Calculated properties

- clean Mo(110), reaction Mo(NMe2)4 → C8H23MoN4* + H* (by C-H scission; Mo(NMe2)4 = tetrakis(dimethylamido)molybdenum) at a full inhibitor layer of acetylacetone (enol) (bound by Hacac → C5H7O2* + ½ H2; 3.3 per nm²), 1.54 nm² surface unit cell: r2SCAN+rVV10 (remark: an unconfirmed saddle) reacting C···H separation at the transition state 1.78 Å, reacting H···Mo separation at the transition state 2.03 Å, reacting C···Mo separation at the transition state 3.85 Å
- an O vacancy with added H near the interface of amorphous HfO2 on amorphous InGaZnO4, 2.4 Å into the amorphous InGaZnO4 from interface 1: HISS (remark: one site in one model; includes a wider rearrangement of the stack; a lower structure may be missing; the passivant doesn't stay bonded at the defect; its depth differs with its charge; not checked against measurements) energy required to remove the H atom to a free atom, with the Fermi level at the VBM of amorphous InGaZnO4 6.42 eV, binding energy of H relative to a free H atom (positive if bound), Fermi level at midgap of amorphous InGaZnO4 4.64 eV, H binding energy with E_F at the conduction band edge of a-InGaZnO4 (free-atom reference, positive = bound) 2.86 eV
- hafnium diphosphide [Pnma], geometry optimized at the r²SCAN level, axis convention b < a < c: LAK resistivity–mean free path product for transport along a, constant-λ approximation 44.4 ×10⁻¹⁶ Ω m², ρ₀λ product along b (constant mean free path approximation) 60.3 ×10⁻¹⁶ Ω m², (ρ₀λ)_c, constant mean free path 108 ×10⁻¹⁶ Ω m², resistivity times electron mean free path (same λ for all states, from the directional mean of the conductivity) 62.1 ×10⁻¹⁶ Ω m²
- Si dangling bond (two Si and one O back bonds) near the interface of Al2O3 on Si(001) with a SiO2 interlayer, 0.6 Å into the Si from interface 1, the upper (001) face of Si against SiO2, Fermi level at the VBM of Si, against H2 molecules: HSE06 (remark: one site in one model; not checked against measurements) formation energy relative to the H-passivated site (q = +1) 1.15 eV, formation energy relative to the H-passivated site (q = 0) 1.36 eV, formation energy relative to the H-passivated site (q = -1) 2.49 eV
- SiOCH, modeled as methylated amorphous SiO2 with 2.8 Si-CH3 and 1.4 OH per nm², MoO2Cl2 adsorbed on a full inhibitor layer of acetylacetone (enol) (bound by Hacac + OH* → C5H7O2* + H2O; 0.7 per nm²), 1.45 nm² surface unit cell: transition-state theory on optB88-vdW//r2SCAN+rVV10 (remark: not checked against measurements; one patch of a glass that a learned potential made; the slab may have a lower form; with estimated vibrations) log10 of the first-order rate constant for molecular desorption in s⁻¹ at 250 °C 11.9, log10 of the first-order rate constant for molecular desorption in s⁻¹ at 400 °C 12.9
- amorphous Al2O3 with 7.2 OH/nm², reaction O-[C4H12NSi]* + Mo(NtBu)2(NMe2)2 → O-Mo(NtBu)2(NMe2)* + [C4H12NSi]NMe2 (Mo(NtBu)2(NMe2)2 = bis(tert-butylimido)bis(dimethylamido)molybdenum) at a full inhibitor layer of bis(dimethylamino)dimethylsilane (bound by SiMe2(NMe2)2 + H* → SiC4H12N* + C2H7N; 1.8 per nm²), 1.11 nm² surface unit cell: HSE06-D3(BJ)//r2SCAN+rVV10 (remark: not checked against measurements; a higher saddle may lie on the way; an unconfirmed saddle; crowded by its periodic images; one patch of a glass that a learned potential made; the slab has a lower form) activation energy E_a referenced to the adsorbed state 3.70 eV
- InGaZnO4 in a low-density amorphous state at 4.75 g/cm³, O atom (bonded to 2 In and 1 Ga at 1.88 to 2.12 Å), defect-free, melt-quenched sample 4: LAK on r2SCAN geometries (remark: such values missed their lab check; a learned potential made the glass) electric quadrupole coupling constant C_Q of the O-17 nucleus 4.60 MHz
- an O vacancy in a stack of monoclinic HfO2(010) between TiN(001) electrodes, 2.2 Å from the electrode's outer plane at interface 2, at a site bonded to 4 Hf + 1 Ti, 9.4×10¹³ per cm²: PBEsol (remark: one site in one model) change in the electrode's Bader electron count caused by the defect 0.20
- second transition state (TS2) for breaking the Si-N bond of the Si3N4 model cluster Si(NH2)2(OH)-NHSiH3 with H3PO4 in water, 3 further explicit waters, etchant at 1 mol/L, associative path; at this point: H transfer: B3LYP-D4/C-PCM r(Si–N_leaving) 1.809 Å, imaginary-mode frequency ν_i (magnitude) 873 1/cm
- tantalum phosphide [I41md], free-standing (100) nanofilm (thickness 1.16 nm), [010] transport, 7 ML slab, 300 K: PBEsol on rescaled r2SCAN geometries (remark: not checked against measurements) width-normalised Sharvin conductance G_Sh/W 4.07 G₀/nm, specific ballistic conductance G_b/A 0.273 ×10¹⁵ S/m², ballistic conductance per unit area normalised by its bulk value 5.35, σ/σ_bulk (same constant τ) 2.88, relative contribution of the majority spin channel to the total ballistic conductance 51 %
- aqueous cleavage of the In-O bond of In(OH)2(H2O)-OSn(OH)3 (a cluster model of an oxide of In, Ga, Zn or Sn, such as IGZO or ITO) by HF with H3O⁺, 3 extra explicit H2O, [preassociated etchant] = 1 M, via initial coordination of the entering group to the metal: LC-ωPBE-D3(BJ)/SMD//B3LYP-D4 (remark: this method missed its lab check; the metal has fewer neighbors than in many solids, so may react far more easily than its film; the metal may hold too few waters; ωB97M-V's barriers on metals are below measured ones; forms with a further bridge, which can be much lower, were left out) activation free energy at 25 °C (largest rise from the reactants or any earlier minimum) 50.4 kJ mol⁻¹, log10 of the per-bond transition state theory rate in s⁻¹ at 25 °C with 1 M preformed etchant complex 4.0
- hydrogenated amorphous SiC with 42 atomic percent hydrogen (simulated as Si40C44H60), reaction Si-CH3 + HCl → Si-Cl + CH4 of one molecule with one Si-CH3 bond, at one 1.89 Å bond picked as typical, with the attacked Si bonded to 4 C, and the leaving C to 3 H and 1 Si at angles of 111°, 111° and 112° to the bond, before the molecule comes: r2SCAN+rVV10 (remark: the glass is a bond-switching model) Bader charge on the attacked Si atom 2.72 e, Bader charge q(C) of the leaving atom -0.70 e
- hydroxylated (-111) surface of monoclinic ZrO2, with 4.5 bridging OH groups per nm², MoCl5 adsorbed, 1.33 nm² surface unit cell: transition-state theory on HSE06-D3(BJ)//r2SCAN+rVV10 (remark: not checked against measurements; includes a rearrangement of the surface) molecular desorption activation energy from the local Arrhenius slope at 250 °C 3.69 eV, log10 of the first-order rate constant for molecular desorption in s⁻¹ at 150 °C -26.1, log10 of the first-order rate constant for molecular desorption in s⁻¹ at 250 °C -17.7, log10 of the first-order rate constant for molecular desorption in s⁻¹ at 350 °C -12.0, log10 of the first-order rate constant for molecular desorption in s⁻¹ at 450 °C -7.9
- bare Ru(0001), reaction [C5H9O2]* + HfCp(NMe2)3 → NMe2* + [C5H9O2]Hf(C5H5)(NMe2)2* (HfCp(NMe2)3 = (cyclopentadienyl)tris(dimethylamido)hafnium) at a full inhibitor layer of pivalic acid (bound by tBuCOOH → C5H9O2* + ½ H2; 3.8 per nm²), less one molecule per cell,, 1.57 nm² cell, gas at 10 Pa: transition-state theory on r2SCAN+rVV10 (remark: not checked against measurements; from a constrained structure, not a true saddle; the final products' energy is unknown; with estimated vibrations) log10 of the net rate per site in s⁻¹ at 150 °C, ignoring competing reactions -25.0, log10 of the net rate per site in s⁻¹ at 250 °C, ignoring competing reactions -21.6, log10 of the net rate per site in s⁻¹ at 350 °C, ignoring competing reactions -19.2
- an O vacancy with added N near the interface of amorphous SiO2 on amorphous InGaZnO4 (model 2), 0.4 Å into the amorphous SiO2 from interface 1: HSE06 (remark: one site in one model; includes a wider rearrangement of the stack; not checked against measurements) binding energy E_b referenced to an isolated N atom, positive for a bound state, with the defect charge unchanged at +1 3.71 eV, binding energy E_b referenced to an isolated N atom, positive for a bound state, with the defect charge unchanged at 0 3.89 eV, energy required to remove the N atom to a free atom, with the Fermi level at the VBM of amorphous InGaZnO4 1.99 eV, binding energy of N relative to a free N atom (positive if bound), Fermi level at midgap of amorphous InGaZnO4 3.41 eV, N binding energy with E_F at the conduction band edge of a-InGaZnO4 (free-atom reference, positive = bound) 5.14 eV
- acetylacetone (enol) adsorbed on amorphous HfO2 with 6.7 F per nm², associative (non-dissociative) adsorption at 0.84 nm⁻²: RPA+rSE@PBEsol//r2SCAN+rVV10 (remark: not checked against measurements; one small patch, and a learned potential made the glass; the surface is metastable, as it has a lower form) adsorption energy, negative when adsorption is favourable -1.70 eV